First-principles data

Crystal	Symmetry	Theory	V/N [A^3/atom]
Cd6NiPtAu4	I4/mmm	DFT-PBEsol	17